{"formula": "the gas-phase dissociative electron attachment e⁻ + 1-C4H8 → C2H5⁻ + C2H3", "case": "parent molecule: 1-butene", "xc": "r2SCAN-D4//ωB97X-D3(BJ)", "remark": "not checked against measurements", "thermochemical threshold at 0 K [eV]": 4.29}
{"formula": "dissociative electron capture by gaseous BCl(OH₂) to form atomic chlorine and B(OH₂)⁻ (a loose cluster of fragments)", "xc": "CCSD(T)//ωB97X-D3(BJ)", "remark": "not checked against measurements", "thermochemical threshold at 0 K [eV]": -0.54}
{"formula": "the gas-phase ion-pair formation e⁻ + MgCl(OtBu) → Mg(OtBu)⁺ (rearranged) + Cl⁻ + e⁻", "xc": "PBE0-D3(BJ)//ωB97X-D3(BJ)", "remark": "not checked against measurements", "thermochemical threshold at 0 K [eV]": 8.26}
{"formula": "gas-phase dissociative ionization e⁻ + SiCl3(dmp) → SiCl3⁺ + dmp + 2 e⁻", "case": "dmp: 3-dimethylaminopropyl", "xc": "ωB97M-V//ωB97X-D3(BJ)", "remark": "not checked against measurements", "thermochemical threshold at 0 K [eV]": 11.79}
{"formula": "gas-phase dissociative ionization e⁻ + n-C3F7I → CF2ICF2⁺ + CF3 + 2 e⁻", "case": "parent molecule: heptafluoro-1-iodopropane", "xc": "r2SCAN-D4//ωB97X-D3(BJ)", "thermochemical threshold at 0 K [eV]": 11.91}
{"formula": "the gas-phase dissociative electron attachment e⁻ + Se(SiMe3)Cl → Se(SiMe3)⁻ + Cl", "xc": "ωB97M-V//ωB97X-D3(BJ)", "remark": "not checked against measurements", "thermochemical threshold at 0 K [eV]": 0.24}
{"formula": "dipolar dissociation (DD) channel e⁻ + OsOCl → Cl⁻ + [OsO]⁺ + e⁻ (gas phase)", "xc": "B2GP-PLYP-D3(BJ)//ωB97X-D3(BJ)", "remark": "not checked against measurements; a ground state's spin is unsure", "thermochemical threshold at 0 K [eV]": 10.09}
{"formula": "reaction BFCl₂(g) + e⁻ → BCl₂(g) + F⁻(g)", "xc": "ωB97M-V//ωB97X-D3(BJ)", "remark": "not checked against measurements", "thermochemical threshold at 0 K [eV]": 3.83}
{"formula": "gas-phase dissociative electron attachment e⁻ + Ir(acac)(C4H6) → Ir(C4H6) + acac⁻", "case": "acac: acetylacetonato, ligand: butadiene", "xc": "ωB97M-V//ωB97X-D3(BJ)", "remark": "not checked against measurements", "thermochemical threshold at 0 K [eV]": 2.48}
{"formula": "production of NH₂⁻ plus Ru(NH₂) by dissociative attachment of a free electron to vapor-phase Ru(NH₂)₂", "xc": "B2GP-PLYP-D3(BJ)//ωB97X-D3(BJ)", "remark": "not checked against measurements; a ground state's spin is unsure", "thermochemical threshold at 0 K [eV]": 2.53}
{"formula": "the gas-phase dissociative electron attachment e⁻ + WOF4(NHMe2) → WOF3(NHMe2) + F⁻", "xc": "B2GP-PLYP-D3(BJ)//ωB97X-D3(BJ)", "remark": "not checked against measurements", "thermochemical threshold at 0 K [eV]": 1.67}
{"formula": "the gas-phase dissociative electron attachment e⁻ + TiFCl2 → TiFCl⁻ + Cl", "xc": "ωB97M-V//ωB97X-D3(BJ)", "remark": "not checked against measurements; a ground state's spin is unsure", "thermochemical threshold at 0 K [eV]": 3.38}
{"formula": "gas-phase dissociative ionization e⁻ + MoO2Et → Mo(O)Et⁺ (rearranged) + O + 2 e⁻", "xc": "PBE0-D3(BJ)//ωB97X-D3(BJ)", "remark": "not checked against measurements; a ground state's spin is unsure", "thermochemical threshold at 0 K [eV]": 13.90}
{"formula": "dissociative attachment process e + SiH₃I → I + SiH₃⁻ in the gas phase", "xc": "B2GP-PLYP-D3(BJ)//ωB97X-D3(BJ)", "remark": "not checked against measurements", "thermochemical threshold at 0 K [eV]": 1.86}
{"formula": "gas-phase dissociative ionization e⁻ + GeMe3Et → GeMe2Et + CH3⁺ + 2 e⁻", "xc": "ωB97M-V//ωB97X-D3(BJ)", "remark": "not checked against measurements", "thermochemical threshold at 0 K [eV]": 13.18}
{"formula": "the gas-phase dissociative electron attachment e⁻ + Sb(SiH3) → Sb⁻ + SiH3", "xc": "ωB97M-V//ωB97X-D3(BJ)", "remark": "not checked against measurements", "thermochemical threshold at 0 K [eV]": 1.18}
{"formula": "dissociative attachment process e + RuOBr → Br + RuO⁻ in the gas phase", "xc": "B2GP-PLYP-D3(BJ)//ωB97X-D3(BJ)", "remark": "not checked against measurements; a ground state's spin is unsure; spin-contaminated", "thermochemical threshold at 0 K [eV]": 1.93}
{"formula": "the gas-phase dissociative ionization e⁻ + ZrCp(OH) → Zr(OH)⁺ + Cp + 2 e⁻", "xc": "r2SCAN-D4//ωB97X-D3(BJ)", "remark": "not checked against measurements", "thermochemical threshold at 0 K [eV]": 10.63}
{"formula": "gas-phase dissociative ionization e⁻ + Ta(OEt)2 → Ta(OEt) + OEt⁺ (rearranged) + 2 e⁻", "xc": "r2SCAN-D4//ωB97X-D3(BJ)", "remark": "not checked against measurements; a ground state's spin is unsure", "thermochemical threshold at 0 K [eV]": 11.93}
{"formula": "the gas-phase dissociative ionization e⁻ + PH2(NHMe) → PH2⁺ + NHMe + 2 e⁻", "xc": "CCSD(T)//ωB97X-D3(BJ)", "remark": "not checked against measurements", "thermochemical threshold at 0 K [eV]": 12.82}
{"formula": "gas-phase dissociative ionization e⁻ + BF3(OMe2) → BF3 + Me2O⁺ + 2 e⁻", "xc": "B2GP-PLYP-D3(BJ)//ωB97X-D3(BJ)", "remark": "not checked against measurements", "thermochemical threshold at 0 K [eV]": 10.39}
{"formula": "the gas-phase dissociative ionization e⁻ + GaCpCl2 → GaCl2 + Cp⁺ + 2 e⁻", "xc": "PBE0-D3(BJ)//ωB97X-D3(BJ)", "remark": "not checked against measurements", "thermochemical threshold at 0 K [eV]": 10.82}
{"formula": "the gas-phase ion-pair formation e⁻ + TeO(OH)2 → TeO(OH)⁺ + OH⁻ + e⁻", "xc": "PBE0-D3(BJ)//ωB97X-D3(BJ)", "remark": "not checked against measurements", "thermochemical threshold at 0 K [eV]": 10.30}
{"formula": "dipolar dissociation (DD) channel e⁻ + CoH(CO) → H⁻ + [Co(CO)]⁺ + e⁻ (gas phase)", "xc": "B2GP-PLYP-D3(BJ)//ωB97X-D3(BJ)", "remark": "not checked against measurements", "thermochemical threshold at 0 K [eV]": 9.34}
{"formula": "reaction ZnFBr(g) + e⁻ → ZnBr(g) + F⁻(g)", "xc": "ωB97M-V//ωB97X-D3(BJ)", "remark": "not checked against measurements", "thermochemical threshold at 0 K [eV]": 1.79}
{"formula": "reaction PCl₅(g) + e⁻ → PCl₄(g) + Cl⁻(g)", "xc": "PBE0-D3(BJ)//ωB97X-D3(BJ)", "remark": "not checked against measurements", "thermochemical threshold at 0 K [eV]": -1.23}
{"formula": "reaction MnCl(CO)₃(g) + e⁻ → Mn(CO)₃(g) + Cl⁻(g)", "xc": "r2SCAN-D4//ωB97X-D3(BJ)", "remark": "not checked against measurements; the double hybrid and the other functionals disagree", "thermochemical threshold at 0 K [eV]": 0.79}
{"formula": "dissociative attachment process e + Sn(O)H → O + SnH⁻ in the gas phase", "xc": "CCSD(T)//ωB97X-D3(BJ)", "remark": "not checked against measurements", "thermochemical threshold at 0 K [eV]": 2.38}
{"formula": "gas-phase dissociative electron attachment e⁻ + MoCl4(PMe3)2 → MoCl4(PMe3)⁻ + PMe3", "xc": "PBE0-D3(BJ)//ωB97X-D3(BJ)", "remark": "not checked against measurements", "thermochemical threshold at 0 K [eV]": -1.17}
{"formula": "dipolar dissociation (DD) channel e⁻ + GeClI → I⁻ + [GeCl]⁺ + e⁻ (gas phase)", "xc": "B2GP-PLYP-D3(BJ)//ωB97X-D3(BJ)", "remark": "not checked against measurements", "thermochemical threshold at 0 K [eV]": 7.22}
{"formula": "production of NH₂⁻ plus SiCl₃ by dissociative attachment of a free electron to vapor-phase SiCl₃(NH₂)", "xc": "PBE0-D3(BJ)//ωB97X-D3(BJ)", "remark": "not checked against measurements", "thermochemical threshold at 0 K [eV]": 3.94}
{"formula": "dissociative attachment process e + ZrH₂Cl → H + ZrHCl⁻ in the gas phase", "xc": "PBE0-D3(BJ)//ωB97X-D3(BJ)", "remark": "not checked against measurements; a structure keeps a stray imaginary mode", "thermochemical threshold at 0 K [eV]": 2.05}